hexagonal vanadium disilicide, Ge on the Si site, 5.56% Ge substitution / r²SCAN / a-axis length 4.546 Å / c-axis lattice parameter 6.340 Å / mean distance between the dopant and its 10 nearest neighbours 2.592 Å / ΔV/V (per-atom volumes) 0.824 %
Si$_4$Ge$_3$C (space group P3m1) / rev-vdW-DF2 / density of states within about 0.4 eV of the Fermi energy 0.132 states/eV per atom
ordered Sn$_{0.5}$Si$_{0.5}$O$_2$ (space group P2$_1$), (001) slab, 9.4 Å thick / PBE / theoretical direct band gap 2.538 eV
WMoS$_3$Se (space group P3m1), neutral antisite Mo on the W sublattice, relative to the pure elements, supercell of 24 atoms / optB88-vdW / formation enthalpy -0.25 eV
BaHfTe$_3$ (space group Pnma), (100) slab, 12.0 Å thick / PBEsol / avg. NN distance r$_{NN}$ 2.910 Å / separation of the film's two opposite outermost atomic planes 10.94 Å / shortest interatomic distance 2.685 Å
molybdenum mononitride (space group P6$_3$/mmc), neutral interstitial B, 32-site supercell, μ_N at the N-rich limit / PBEsol / formation enthalpy 3.72 eV
Janus SnSSe, 2D sheet, 4 ML / PBE+D3(BJ) (remark: doubtful) / ionisation energy 5.50 eV
ordered CdSe$_{0.5}$Te$_{0.5}$ (space group P-4m2), Sb on the Te site, 12.5% Sb substitution / LDA / a-axis length 4.397 Å / c-axis lattice parameter 6.225 Å / mean distance between the dopant and its 4 nearest neighbours 2.702 Å / ΔV/V (per-atom volumes) -0.213 %
tetragonal scheelite bismuth vanadate (space group I4$_1$/a), (001) slab, 11.6 Å thick / HSE03 / CBM depth below vacuum 4.78 eV
Zr$_3$NbC$_4$ (space group R-3m), N on the C site (next to 6 Zr), site fraction 1/16 / PBEsol / ΔE$_{sub}$ -2.39 eV
YRu2Si2 (space group I4/mmm) / r²SCAN / density of states within about 0.2 eV of the Fermi energy 0.458 states/eV per atom
Li$_2$AgSb (space group Cmcm) / PET-OMat-S (machine-learned potential) / bulk modulus K 30 GPa
vanadium dioxide(R), (100) slab, 13.7 Å thick / r²SCAN / E$_{vac}$ − E$_F$ 6.06 eV [expt.: VO2 (P21/c): work function = 4.81 eV]
zinc-blende Si$_{0.5}$Ge$_{0.5}$ (space group F-43m), (110) slab, H-terminated 7.9 Å slab / HSE06 / theoretical direct band gap 1.917 eV
CdHg$_2$Te$_3$, (010) slab, approx. thickness: 14 Å, orientation: {110} (parent cubic basis) / RPBE / ionisation energy 4.92 eV
Pt3Au (space group Pm-3m), (111) surface, 9.3 Å film / PBE (remark: doubtful) / density of states within about 0.2 eV of the Fermi energy 1.098 states/eV per atom